First-principles data

We ran r2SCAN+rVV10 shifted to the HSE06 gap on Cu2PtBr5 in P1 and found that its static refractive index n(0) is 3.70, its high-frequency relative permittivity is 13.7, its n(589 nm) is 2.10, its long-wavelength birefringence is 2.530, its birefringence at 589 nm is 1.911 and its photon energy at which the direct absorption coefficient reaches 1 μm⁻¹ is 0.96 eV. We ran r2SCAN+U shifted to the HSE06 gap on monoclinic Sr2AcUO6 in P21/c, No. 14 and found that its static refractive index n(0) is 1.93, its high-frequency relative permittivity is 3.73, its n(589 nm) is 1.96, its long-wavelength birefringence is 0.027, its birefringence at 589 nm is 0.029 and its Abbe number V_d is 39. We ran r2SCAN shifted to the HSE06 gap on tetragonal CuAuGa2Se4 in I-4, No. 82 and found that its static refractive index n(0) is 3.06, its high-frequency relative permittivity is 9.38, its n(589 nm) is 3.30, its long-wavelength birefringence is 0.000, its birefringence at 589 nm is 0.100 and its photon energy at which the direct absorption coefficient reaches 1 μm⁻¹ is 0.92 eV. When orthorhombic SrAg2GeS4 in Pmn21, No. 31 is calculated with r2SCAN+rVV10 shifted to the HSE06 gap, the static refractive index n(0) is 2.38, the high-frequency relative permittivity is 5.66, the n(589 nm) is 2.53, the long-wavelength birefringence is 0.113, the birefringence at 589 nm is 0.120 and the photon energy at which the direct absorption coefficient reaches 1 μm⁻¹ is 2.83 eV. We ran r2SCAN shifted to the HSE06 gap + spin-orbit coupling on grumiplucite (Bi2HgS4) and found that its static refractive index n(0) is 3.32, its high-frequency relative permittivity is 11.0, its n(589 nm) is 4.20, its long-wavelength birefringence is 0.178, its birefringence at 589 nm is 0.635 and its photon energy at which the direct absorption coefficient reaches 1 μm⁻¹ is 1.77 eV. When trigonal HoYCBr2 in P3m1, No. 156 is calculated with r2SCAN+rVV10 shifted to the HSE06 gap, the static refractive index n(0) is 2.60, the high-frequency relative permittivity is 6.78, the n(589 nm) is 2.52, the long-wavelength birefringence is 0.296, the birefringence at 589 nm is 0.107 and the photon energy at which the direct absorption coefficient reaches 1 μm⁻¹ is 1.62 eV. We ran r2SCAN+rVV10 shifted to the HSE06 gap on monoclinic RbAgScCl6 in C2, No. 5 and found that its static refractive index n(0) is 1.85, its high-frequency relative permittivity is 3.43, its n(589 nm) is 1.98, its long-wavelength birefringence is 0.261, its birefringence at 589 nm is 0.632 and its photon energy at which the direct absorption coefficient reaches 1 μm⁻¹ is 1.82 eV. We ran r2SCAN shifted to the HSE06 gap on tetragonal KBaNpO4 in I4mm, No. 107 and found that its static refractive index n(0) is 1.88, its high-frequency relative permittivity is 3.55, its n(589 nm) is 1.92, its long-wavelength birefringence is 0.082, its birefringence at 589 nm is 0.076 and its Abbe number V_d is 28.